Relaxed structures from a DFT study of Si on Sb's site at the Sb core of the 90° Shockley partial in GaSb (F-43m)

They can include metastable forms and reference structures, such as a clean host or a free molecule. Learned potentials proposed many of the starting structures, and made any amorphous part.

The defect in the dipole's cell (Ga288Sb287Si), relaxed in r2SCAN:
576
Lattice="21.2393 -21.3152 0.0118 23.7565 21.3152 -0.032 0 0 17.3492" pbc="T T T"
Sb 22.116 -18.205 0.014
Ga 24.594 -17.307 0.013
Sb 16.97 -14.638 0.011
Sb 24.485 -14.649 0.008
Ga 19.478 -13.748 0.014
Ga 26.953 -13.714 0.001
Sb 11.881 -11.096 0.022
Sb 19.442 -11.085 0.009
Sb 26.92 -11.072 -0.002
Ga 21.951 -10.203 0.005
Sb 21.986 -7.542 0.005
Ga 24.494 -6.65 -0.001
Ga 31.912 -6.663 0.002
Ga 9.305 -6.62 0.018
Ga 16.982 -6.644 0
Sb 9.213 -3.954 0.019
Sb 24.621 -3.991 -0.002
Ga 4.147 -3.103 0.019
Ga 19.657 -3.107 -0.001
Sb 20.015 -0.459 0
Ga 1.224 0.45 0.035
Sb 22.865 3.101 -0.005
Sb 38.344 3.061 0.007
Sb 15.522 3.233 -0.001
Ga 25.395 4 -0.012
Ga 40.838 4.016 -0.008
Ga 18.001 4.054 -0.001
Sb 33.098 6.6 0.023
Sb 18.07 6.688 0.005
Sb 25.507 6.661 -0.003
Ga 28.031 7.539 0
Ga 35.625 7.522 -0.005
Ga 20.556 7.562 -0.004
Sb 20.576 10.21 0.002
Sb 28.067 10.206 -0.001
Ga 15.607 11.051 0.024
Ga 23.064 11.106 -0.007
Ga 30.582 11.096 0.013
Sb 23.023 13.763 -0.009
Sb 30.556 13.768 -0.003
Ga 18.049 14.574 -0.015
Ga 25.516 14.654 -0.011
Sb 25.406 17.314 -0.017
Ga 20.394 18.182 -0.016
Sb 3.767 -0.446 0.1
Ga 8.597 0.432 0.08
Ga 33.059 3.905 0.064
Sb 15.575 13.687 0.065
Ga 34.446 -3.256 0.196
Ga 14.952 0.673 0.336
Sb 34.983 -0.678 0.705
Ga 12.662 0.661 1.338
Sb 37.622 -0.657 1.92
Sb 13.229 -3.859 2.004
Sb 11.879 3.152 2.024
Sb 30.625 -11.095 2.143
Ga 13.173 -6.549 2.096
Sb 28.311 -4.007 2.149
Ga 15.858 -3.044 2.142
Sb 31.09 -0.479 2.052
Sb 23.753 -0.445 2.139
Ga 26.319 0.443 2.051
Ga 42.499 0.469 2.139
Sb 26.653 3.094 2.143
Ga 29.233 3.935 2.129
Ga 7.032 4.057 2.121
Ga 14.292 4.146 2.132
Ga 9.417 7.592 2.098
Ga 24.117 18.193 2.149
Sb 18.382 -18.193 2.18
Ga 20.873 -17.293 2.184
Sb 20.748 -14.639 2.178
Sb 28.187 -14.619 2.152
Ga 15.652 -13.796 2.181
Ga 23.241 -13.753 2.174
Sb 15.649 -11.106 2.172
Sb 23.2 -11.097 2.17
Ga 33.123 -10.272 2.154
Ga 10.622 -10.164 2.194
Ga 18.173 -10.206 2.18
Ga 25.689 -10.198 2.17
Sb 33.104 -7.645 2.151
Sb 10.635 -7.465 2.181
Sb 18.212 -7.533 2.186
Sb 25.718 -7.547 2.166
Ga 20.741 -6.656 2.175
Ga 28.212 -6.661 2.156
Sb 5.454 -3.968 2.197
Sb 20.87 -3.992 2.181
Ga 37.995 -3.273 2.169
Ga 23.399 -3.093 2.16
Ga 30.81 -3.137 2.171
Ga 7.963 -3.022 2.231
Sb 16.414 -0.428 2.243
Ga 18.907 0.446 2.201
Sb 4.593 3.103 2.171
Sb 19.155 3.103 2.171
Ga 36.922 3.854 2.168
Ga 21.654 3.997 2.165
Sb 29.305 6.619 2.153
Sb 36.882 6.566 2.157
Sb 21.769 6.654 2.166
Sb 14.352 6.757 2.168
Ga 31.842 7.5 2.203
Ga 16.849 7.561 2.174
Ga 24.269 7.556 2.164
Sb 16.852 10.194 2.189
Sb 24.307 10.218 2.166
Sb 31.869 10.198 2.18
Ga 19.331 11.086 2.171
Ga 26.813 11.11 2.165
Sb 19.287 13.733 2.169
Sb 26.788 13.776 2.162
Ga 21.762 14.635 2.161
Ga 29.296 14.68 2.169
Sb 21.646 17.289 2.151
Sb 23.765 20.853 2.159
Ga 35.582 -6.81 2.277
Ga 5.079 0.458 2.25
Sb 34.281 3.003 2.287
Sb 35.551 -4.181 2.38
Sb 7.67 -0.358 2.415
Ga 33.528 0.436 2.612
Sb 12.671 -0.378 3.871
Ga 12.077 -2.974 4.226
Sb 41.217 -0.465 4.25
Ga 29.879 0.44 4.201
Ga 38.639 0.449 4.206
Ga 10.675 4.106 4.223
Sb 16.966 -14.651 4.344
Sb 24.477 -14.653 4.343
Ga 19.477 -13.76 4.344
Ga 26.957 -13.765 4.336
Sb 19.444 -11.098 4.342
Sb 26.905 -11.119 4.334
Ga 14.391 -10.159 4.33
Ga 21.953 -10.214 4.339
Ga 29.387 -10.248 4.318
Sb 21.989 -7.554 4.337
Sb 29.38 -7.617 4.325
Sb 14.411 -7.464 4.303
Ga 31.88 -6.843 4.328
Ga 24.492 -6.655 4.332
Sb 31.875 -4.228 4.32
Sb 24.614 -3.999 4.326
Ga 19.624 -3.085 4.345
Ga 27.122 -3.109 4.316
Sb 27.388 -0.454 4.289
Ga 22.556 0.449 4.346
Ga 1.241 0.459 4.329
Sb 15.441 3.103 4.277
Sb 22.88 3.101 4.329
Sb 38.312 3.094 4.322
Sb 8.205 3.227 4.323
Ga 17.929 3.984 4.333
Ga 25.411 3.996 4.313
Ga 40.835 4.003 4.309
Sb 18.038 6.64 4.342
Sb 10.654 6.735 4.252
Sb 25.523 6.663 4.325
Ga 20.53 7.529 4.333
Ga 28.05 7.546 4.318
Ga 35.626 7.505 4.336
Ga 13.128 7.604 4.334
Sb 13.114 10.227 4.336
Sb 20.562 10.183 4.334
Sb 28.093 10.224 4.326
Ga 23.049 11.089 4.334
Ga 30.613 11.14 4.338
Sb 23.01 13.748 4.331
Sb 30.621 13.831 4.33
Ga 18.05 14.595 4.348
Ga 25.502 14.638 4.328
Sb 25.382 17.297 4.32
Ga 20.403 18.198 4.317
Sb 22.124 -18.202 4.351
Ga 24.601 -17.303 4.352
Sb 11.881 -11.108 4.355
Ga 16.957 -6.607 4.352
Ga 9.388 -6.5 4.359
Sb 39.211 -4.073 4.363
Sb 17.049 -3.933 4.361
Sb 9.412 -3.788 4.36
Ga 4.113 -3.117 4.353
Sb 3.752 -0.457 4.352
Sb 20.001 -0.438 4.418
Ga 15.157 0.43 4.392
Sb 30.439 3.057 4.35
Sb 33.092 6.59 4.406
Ga 15.618 11.034 4.367
Sb 15.597 13.661 4.408
Ga 34.284 -3.287 4.549
Ga 33.058 3.891 4.465
Ga 8.786 0.659 4.686
Sb 33.791 -0.693 5.07
Ga 11.071 0.648 5.692
Sb 31.137 -0.67 6.247
Sb 37.651 -0.507 6.44
Ga 42.485 0.455 6.421
Sb 11.823 3.138 6.371
Ga 9.427 7.576 6.441
Sb 18.354 -18.205 6.516
Ga 20.852 -17.308 6.518
Sb 20.735 -14.65 6.518
Sb 28.185 -14.611 6.521
Ga 23.231 -13.767 6.515
Ga 15.699 -13.744 6.512
Sb 15.672 -11.072 6.495
Sb 23.187 -11.109 6.512
Sb 30.629 -11.102 6.485
Ga 10.623 -10.17 6.524
Ga 18.192 -10.196 6.508
Ga 25.677 -10.218 6.501
Ga 33.116 -10.249 6.519
Sb 25.696 -7.569 6.504
Sb 33.105 -7.623 6.526
Sb 10.634 -7.472 6.524
Sb 18.229 -7.533 6.502
Ga 20.753 -6.656 6.504
Ga 28.19 -6.709 6.498
Ga 13.169 -6.553 6.493
Sb 28.252 -4.067 6.499
Sb 5.427 -4.002 6.511
Sb 20.881 -3.998 6.499
Sb 13.218 -3.86 6.481
Ga 30.742 -3.272 6.473
Ga 37.955 -3.172 6.513
Ga 23.41 -3.101 6.498
Ga 7.924 -3.049 6.508
Sb 23.759 -0.453 6.51
Ga 26.27 0.471 6.485
Sb 4.593 3.116 6.51
Sb 19.133 3.091 6.505
Sb 26.626 3.116 6.5
Ga 14.308 4.007 6.462
Ga 21.647 3.982 6.495
Ga 29.179 3.995 6.494
Ga 37.034 3.985 6.53
Ga 7.043 4.069 6.52
Sb 21.764 6.645 6.501
Sb 14.33 6.657 6.484
Sb 29.285 6.661 6.505
Sb 36.947 6.655 6.504
Ga 16.818 7.526 6.511
Ga 24.269 7.539 6.495
Ga 31.822 7.537 6.545
Sb 16.84 10.169 6.535
Sb 24.305 10.202 6.499
Sb 31.861 10.221 6.517
Ga 19.325 11.057 6.504
Ga 26.813 11.086 6.497
Sb 19.295 13.703 6.502
Sb 26.777 13.752 6.494
Ga 21.76 14.64 6.498
Ga 29.282 14.651 6.492
Sb 21.65 17.3 6.491
Ga 24.123 18.204 6.489
Sb 23.795 20.868 6.465
Ga 35.592 -6.798 6.583
Ga 15.813 -3.006 6.553
Sb 7.334 -0.432 6.613
Ga 18.686 0.449 6.578
Ga 4.853 0.454 6.558
Sb 34.516 3.057 6.641
Sb 35.559 -4.169 6.659
Sb 16.08 -0.346 6.736
Ga 35.22 0.48 6.966
Sb 11.068 -0.411 8.204
Sb 14.444 -7.515 8.64
Ga 11.715 -3.005 8.552
Sb 27.553 -0.46 8.591
Sb 41.378 -0.468 8.628
Ga 30.141 0.438 8.554
Ga 38.894 0.435 8.555
Sb 30.475 3.082 8.639
Ga 10.69 4.087 8.558
Sb 10.646 6.714 8.608
Ga 13.132 7.559 8.649
Sb 22.116 -18.206 8.689
Ga 24.594 -17.308 8.687
Sb 24.485 -14.65 8.683
Sb 16.969 -14.638 8.687
Ga 19.478 -13.749 8.689
Ga 26.952 -13.716 8.676
Sb 11.88 -11.098 8.697
Sb 19.441 -11.086 8.684
Sb 26.918 -11.075 8.674
Ga 14.402 -10.194 8.669
Ga 21.95 -10.205 8.68
Ga 29.411 -10.205 8.654
Sb 29.425 -7.561 8.669
Sb 21.983 -7.544 8.68
Ga 24.491 -6.655 8.676
Ga 31.916 -6.695 8.688
Ga 9.305 -6.621 8.692
Ga 16.982 -6.645 8.675
Sb 39.197 -4.101 8.661
Sb 9.213 -3.954 8.693
Sb 17.107 -3.983 8.668
Sb 24.612 -3.994 8.675
Sb 31.962 -4.047 8.688
Ga 4.146 -3.103 8.694
Ga 19.659 -3.108 8.674
Ga 27.125 -3.102 8.67
Sb 20.019 -0.46 8.675
Ga 1.224 0.45 8.71
Ga 22.536 0.452 8.66
Sb 8.268 3.11 8.659
Sb 22.865 3.101 8.671
Sb 38.342 3.062 8.686
Sb 15.522 3.234 8.673
Ga 25.392 4.002 8.673
Ga 40.838 4.017 8.668
Ga 18.002 4.054 8.674
Sb 33.097 6.595 8.704
Sb 18.07 6.688 8.679
Sb 25.507 6.662 8.673
Ga 28.033 7.533 8.683
Ga 35.624 7.52 8.673
Ga 20.556 7.561 8.671
Sb 13.121 10.187 8.659
Sb 20.576 10.209 8.677
Sb 28.068 10.202 8.676
Ga 15.606 11.053 8.703
Ga 23.065 11.104 8.668
Ga 30.582 11.095 8.688
Sb 23.023 13.762 8.666
Sb 30.556 13.767 8.671
Ga 18.049 14.574 8.662
Ga 25.516 14.653 8.663
Sb 25.406 17.313 8.657
Ga 20.394 18.181 8.662
Sb 3.767 -0.446 8.774
Ga 8.597 0.432 8.754
Ga 33.076 3.896 8.758
Sb 15.574 13.691 8.75
Ga 34.462 -3.251 8.876
Ga 14.954 0.673 9.01
Sb 34.963 -0.671 9.407
Ga 12.663 0.661 10.011
Sb 37.619 -0.658 10.596
Sb 13.229 -3.859 10.678
Sb 11.879 3.152 10.698
Sb 28.187 -14.619 10.827
Ga 23.241 -13.754 10.848
Sb 15.649 -11.107 10.847
Sb 23.198 -11.098 10.845
Sb 30.625 -11.096 10.819
Ga 33.124 -10.275 10.835
Ga 25.688 -10.201 10.845
Sb 33.105 -7.648 10.844
Sb 25.714 -7.549 10.843
Ga 28.207 -6.666 10.835
Ga 13.173 -6.549 10.77
Sb 28.302 -4.013 10.841
Ga 37.984 -3.274 10.849
Ga 23.397 -3.094 10.844
Ga 15.859 -3.044 10.816
Sb 31.075 -0.498 10.823
Sb 23.744 -0.445 10.827
Ga 26.303 0.45 10.78
Ga 42.503 0.47 10.818
Sb 4.593 3.103 10.845
Sb 19.155 3.102 10.846
Sb 26.649 3.098 10.829
Ga 36.918 3.852 10.849
Ga 21.654 3.996 10.843
Ga 7.032 4.057 10.796
Ga 14.292 4.146 10.807
Sb 29.303 6.62 10.844
Sb 36.881 6.564 10.834
Sb 21.769 6.654 10.841
Sb 14.352 6.757 10.844
Ga 9.417 7.591 10.773
Ga 16.849 7.56 10.849
Ga 24.269 7.555 10.842
Sb 24.307 10.217 10.841
Ga 19.331 11.085 10.846
Ga 26.813 11.11 10.84
Sb 19.288 13.733 10.845
Sb 26.788 13.776 10.836
Ga 21.763 14.634 10.836
Ga 29.296 14.681 10.843
Sb 21.647 17.289 10.828
Ga 24.118 18.193 10.824
Sb 23.768 20.853 10.835
Sb 18.383 -18.193 10.856
Ga 20.873 -17.293 10.858
Sb 20.748 -14.64 10.853
Ga 15.651 -13.797 10.856
Ga 10.622 -10.164 10.87
Ga 18.172 -10.207 10.856
Sb 10.635 -7.465 10.856
Sb 18.211 -7.533 10.861
Ga 20.74 -6.657 10.852
Sb 5.454 -3.968 10.871
Sb 20.868 -3.993 10.857
Ga 30.801 -3.154 10.864
Ga 7.964 -3.022 10.905
Sb 16.415 -0.428 10.916
Ga 18.909 0.445 10.876
Ga 5.079 0.458 10.924
Ga 29.229 3.936 10.858
Ga 31.842 7.5 10.885
Sb 16.853 10.194 10.865
Sb 31.869 10.197 10.855
Ga 35.577 -6.793 10.959
Sb 34.28 2.989 10.985
Sb 35.533 -4.161 11.083
Sb 7.67 -0.358 11.089
Ga 33.518 0.42 11.36
Sb 12.671 -0.378 12.544
Ga 12.078 -2.974 12.9
Sb 41.217 -0.464 12.925
Ga 38.637 0.447 12.881
Ga 10.676 4.105 12.897
Sb 10.655 6.735 12.927
Sb 22.124 -18.202 13.026
Ga 24.601 -17.303 13.026
Sb 16.966 -14.651 13.019
Sb 24.477 -14.654 13.018
Ga 19.477 -13.76 13.019
Ga 26.956 -13.765 13.011
Sb 11.881 -11.108 13.03
Sb 19.444 -11.098 13.017
Sb 26.903 -11.119 13.01
Ga 14.391 -10.159 13.005
Ga 21.952 -10.214 13.014
Ga 29.385 -10.249 12.993
Sb 21.989 -7.555 13.013
Sb 29.377 -7.62 13.002
Sb 14.41 -7.464 12.978
Ga 31.87 -6.827 13.01
Ga 24.491 -6.654 13.01
Ga 16.957 -6.607 13.027
Ga 9.388 -6.5 13.033
Sb 31.843 -4.216 13.03
Sb 39.209 -4.071 13.039
Sb 24.614 -4 13.006
Sb 17.048 -3.933 13.036
Sb 9.412 -3.788 13.034
Ga 4.114 -3.117 13.027
Ga 19.623 -3.085 13.022
Ga 27.117 -3.102 13.014
Sb 3.753 -0.457 13.027
Sb 27.418 -0.456 12.983
Ga 22.551 0.449 13.033
Ga 1.244 0.459 13.004
Sb 30.448 3.002 13.047
Sb 15.441 3.102 12.951
Sb 22.879 3.102 13.007
Sb 38.315 3.094 12.998
Sb 8.205 3.227 12.998
Ga 17.929 3.983 13.008
Ga 25.41 3.995 13.003
Ga 40.836 4.003 12.984
Sb 18.039 6.638 13.016
Sb 25.523 6.663 13.003
Ga 20.529 7.529 13.008
Ga 35.624 7.506 13.012
Ga 13.128 7.602 13.01
Ga 28.047 7.552 13.003
Sb 13.115 10.225 13.015
Sb 20.562 10.183 13.009
Sb 28.091 10.229 13.003
Ga 15.617 11.036 13.041
Ga 23.049 11.089 13.009
Ga 30.613 11.142 13.013
Sb 23.011 13.748 13.006
Sb 30.621 13.833 13.004
Ga 18.049 14.596 13.023
Ga 25.503 14.639 13.002
Sb 25.384 17.297 12.995
Ga 20.402 18.199 12.991
Sb 19.997 -0.438 13.096
Ga 29.954 0.339 13.075
Ga 15.157 0.43 13.066
Sb 33.091 6.588 13.084
Sb 15.596 13.663 13.083
Ga 34.237 -3.242 13.246
Ga 33.044 3.89 13.154
Ga 8.787 0.659 13.36
Sb 33.604 -0.686 13.855
Ga 11.071 0.648 14.366
Si 31.127 -0.708 14.892
Sb 11.823 3.138 15.046
Ga 30.736 -3.071 15.129
Sb 37.628 -0.507 15.104
Ga 42.486 0.456 15.095
Ga 14.308 4.005 15.137
Ga 9.427 7.577 15.116
Sb 23.795 20.868 15.14
Sb 18.356 -18.204 15.19
Ga 20.854 -17.306 15.193
Sb 20.737 -14.648 15.193
Sb 28.186 -14.611 15.195
Ga 23.233 -13.763 15.19
Ga 15.7 -13.742 15.186
Sb 15.673 -11.07 15.17
Sb 23.19 -11.106 15.186
Sb 30.629 -11.101 15.16
Ga 10.622 -10.169 15.199
Ga 18.193 -10.195 15.183
Ga 25.68 -10.209 15.176
Ga 33.115 -10.244 15.195
Sb 25.706 -7.559 15.178
Sb 33.101 -7.618 15.201
Sb 10.634 -7.471 15.198
Sb 18.23 -7.532 15.177
Ga 20.754 -6.655 15.18
Ga 28.2 -6.686 15.172
Ga 13.169 -6.553 15.168
Sb 5.428 -4.001 15.186
Sb 20.881 -3.997 15.175
Sb 28.292 -4.047 15.175
Sb 13.218 -3.86 15.155
Ga 37.945 -3.169 15.183
Ga 23.41 -3.1 15.176
Ga 7.925 -3.049 15.182
Ga 15.812 -3.006 15.228
Sb 23.765 -0.453 15.19
Ga 4.854 0.454 15.233
Ga 26.282 0.454 15.173
Sb 4.593 3.116 15.185
Sb 19.131 3.091 15.181
Sb 26.638 3.105 15.176
Ga 21.645 3.983 15.171
Ga 29.197 3.988 15.173
Ga 37.034 3.989 15.204
Ga 7.043 4.069 15.195
Sb 21.763 6.646 15.176
Sb 14.33 6.655 15.158
Sb 29.287 6.656 15.18
Sb 36.949 6.658 15.178
Ga 16.818 7.525 15.185
Ga 24.268 7.541 15.171
Ga 31.819 7.542 15.217
Sb 16.841 10.168 15.207
Sb 24.304 10.204 15.174
Sb 31.86 10.225 15.191
Ga 19.326 11.057 15.178
Ga 26.811 11.091 15.172
Sb 19.296 13.704 15.175
Sb 26.777 13.756 15.168
Ga 21.761 14.641 15.172
Ga 29.282 14.652 15.167
Sb 21.651 17.301 15.164
Ga 24.124 18.205 15.164
Ga 35.586 -6.789 15.253
Sb 35.547 -4.16 15.325
Sb 7.334 -0.432 15.288
Ga 18.682 0.449 15.255
Sb 34.522 3.061 15.316
Sb 16.077 -0.346 15.411
Ga 35.189 0.471 15.612
Sb 11.068 -0.411 16.879
Ga 30.302 0.338 16.983
Ga 11.716 -3.005 17.227
Sb 27.631 -0.458 17.247
Ga 38.883 0.431 17.216
Ga 10.69 4.086 17.233
Ga 14.403 -10.192 17.344
Ga 29.412 -10.2 17.328
Sb 29.429 -7.556 17.34
Sb 14.444 -7.514 17.315
Sb 39.197 -4.1 17.327
Sb 17.106 -3.982 17.343
Sb 31.941 -4.011 17.321
Ga 27.131 -3.082 17.324
Sb 41.371 -0.467 17.298
Ga 22.532 0.452 17.33
Sb 30.491 3.02 17.291
Sb 8.268 3.11 17.333
Sb 10.646 6.714 17.283
Ga 13.132 7.558 17.323
Sb 13.121 10.186 17.331
